Computed values

formula & system & theory & remark & result \\
\hline
dissociation of adsorbed N2 into 2 adsorbed N atoms on Rh(111) at a Cl precoverage of 7.0 nm⁻² & slab cell with a surface area of 1.01 nm² & optB88-vdW//rev-vdW-DF2 & not checked against measurements & reaction energy (each species adsorbed separately) 1.27 eV \\
borophosphosilicate glass with three B and two P to 14 Si (modelled as Si28B6P4O75) & reaction B-O + H2O → B-OH + H-O of one molecule with one B-O bond, mean over 3 typical bonds & PBE0-D3(BJ) on r²SCAN+rVV10 geometries & the same calculation in r2SCAN+rVV10 missed its lab check on reaction energies; the glass is a bond-switching model & reaction energy (from the free gas and the empty glass, negative if favourable) -0.17 eV \\
reaction Ir(acac)3* → Ir(CH3C(O)CHC(CH2)O)(acac)2* + H* on Al/Ir-terminated IrAl(110) & acac: acetylacetonate & RPBE//rev-vdW-DF2 & this method puts whole depositions too far uphill & reaction energy (each species adsorbed separately) 0.27 eV \\
non-crystalline La2Si2O7 & reaction Si-O + H2O → Si-OH + H-O of one molecule with one Si-O bond, scission of one typical 1.64 Å bond, first shell of attacked Si: 4 O, of departing O: 1 Si + 2 La, O-centered angles involving this bond 95° and 118° & r²SCAN+rVV10 & this method missed its lab check on reaction energies; a learned potential made the glass; other bonds change too; the search is unsure in glasses with a metal & reaction energy (from the free gas and the empty glass, negative if favourable) 0.01 eV \\
bare W(110) & reaction Mo(CO)6 → Mo(CO)5* + CO* at a full inhibitor layer of 2,2,6,6-tetramethyl-3,5-heptanedione (enol) (bound by Hthd → C11H19O2* + ½ H2; 1.3 per nm²), less one molecule per cell,, 1.48 nm² cell & r²SCAN+rVV10 & not checked against measurements & reaction energy (from the separated reactants to the adsorbed products) -5.93 eV \\
the reaction SiBrCl* → SiBr* + Cl* on Si/Ti-terminated C54-TiSi2(131) (axes a < b < c) & - & r²SCAN+rVV10//rev-vdW-DF2 & not checked against measurements & reaction energy (each species adsorbed separately) 0.44 eV \\
the reaction Ti(CH3)2* → Ti(CH2)(CH3)* + H* on Al-terminated Al3Ti(110) & - & RPBE//rev-vdW-DF2 & this method puts whole depositions too far uphill & reaction energy (each species adsorbed separately) 0.42 eV \\
the reaction SiH2N(C(CH3)(NCH3))(CH3)* → Me-amd* + SiH2* on Ir(111) & Me-amd: N,N'-dimethylacetamidinate & r²SCAN+rVV10//rev-vdW-DF2 & not checked against measurements & reaction energy (each species adsorbed separately) -0.21 eV \\
amorphous Al2O3 with 7.2 OH per nm² & reaction acetone → acetone* (bound by its C and its O), 1.11 nm² cell & HSE06-D3(BJ)//r²SCAN+rVV10 & not checked against measurements; one patch of a glass that a learned potential made; the slab has a lower form & reaction energy (from the separated reactants to the adsorbed products, with the surface annealed) -0.81 eV \\
the reaction Ru(acac)* + H* → Ru* + Hacac* on Al-terminated RuAl(100) & Hacac: acetylacetone (enol), acac: acetylacetonate & RPBE//rev-vdW-DF2 & this method puts whole depositions too far uphill & reaction energy (each species adsorbed separately) 0.39 eV \\
elementary step CNH2* → NH2* + C* on the silicon-terminated (011) surface of PtSi (indexed with b < a < c) & - & RPBE//rev-vdW-DF2 & not checked against measurements; the surface itself rearranges & reaction energy (each species adsorbed separately) 0.21 eV \\
CH3CN(ads) → CH2CN(ads) + H(ads) on Si-terminated CoSi2(111) & - & optB88-vdW//rev-vdW-DF2 & not checked against measurements & reaction energy (each species adsorbed separately) 0.60 eV \\
the reaction CH2CCHCCH2* → CH2CCHCCH* + H* on Al/Rh-terminated RhAl(110) & - & RPBE//rev-vdW-DF2 & not checked against measurements & reaction energy (each species adsorbed separately) 0.20 eV \\
decomposition of the SiN adsorbate to N and Si adatoms on molybdenum (110) & - & r²SCAN+rVV10//rev-vdW-DF2 & not checked against measurements & reaction energy (each species adsorbed separately) -0.53 eV \\
reaction CH3CH(CH3)NC(CH3)(O)NCH(CH3)CH3* → iPr-amd* + O* on Cu(111) & iPr-amd: N,N'-diisopropylacetamidinate & RPBE//rev-vdW-DF2 & not checked against measurements & reaction energy (each species adsorbed separately) -1.63 eV \\
decomposition of the PF adsorbate to F and P adatoms on ruthenium (0001) & - & r²SCAN+rVV10//rev-vdW-DF2 & not checked against measurements & reaction energy (each species adsorbed separately) -0.04 eV \\